crystal	system	theory	remark	HSE06 migration barrier of interstitial Cu along the lowest-energy path [eV]
chalcopyrite Ga0.5Al0.5N	ion: Cu, by: interstitial, directions: 1	a search for hops corrected in HSE06 (with a learned potential, which alone relaxed some or all structures)	here with no correction for the supercell's size	1.63